Simulation summary

crystal, symmetry, case, theory, remark, E_vac − EF [eV]
Cu₅Rh, P4/mmm, "(110) slab, 7.3 Å thick film", HSE, -, 4.57
RhIrGe₄, I4₁/amd, "(010) slab, 8.3 Å thick film", HSE03+SOC, -, 4.69
SnSeTe, C2/m, "(110) slab, 11.4 Å thick film", TM, -, 4.68
Sr2Ag, Pnma, "(001) surface, 11.1 Å film", LDA, -, 2.72
CuTa, P4/nmm, "(100) slab, 11.1 Å thick film", HSE, -, 4.21
WPt5, Cmmm, "(100) surface, 5.8 Å film", HISS, -, 5.37
FeNi₃, R-3m, "(11-20) slab, 7.4 Å thick film", r²SCAN, -, 4.14
Hf2Ti2N3, C2/m, "(001) surface, 10.1 Å film", GGA-PBEsol, -, 3.53
NbTi5C6, C2/m, "(010) surface, 9.2 Å film", HSE, -, 3.63
Al₄Co₂Ru₃Nb, P4mm, "(110) slab, 6.4 Å thick film", HISS, -, 4.70
PdRh, -, "(0001)-oriented slab, ~9 Å slab cut parallel to {0001} of the hexagonal parent structure, with Au occupying the outermost Pd sites", HSE, -, 5.13
B11 TiAg, P4/nmm, "(101) surface, 13.5 Å film", GGA-PBEsol, -, 4.21
Hf2Zr2N3, C2/m, "(001) surface, 10.8 Å film", HSE12s+SOC, -, 3.49
ordered Ta₀.₅Nb₀.₅W₀.₅Mo₀.₅, P4mm, "(110) slab, 11.3 Å thick film", GGA-PBEsol, -, 4.65
SnNi₃Pt₄, I4/mmm, "(100) slab, 3.9 Å thick film", AM05, -, 4.92
CaCuSn, P4/nmm, "(100) surface, 11.1 Å film", HSE, doubtful, 3.59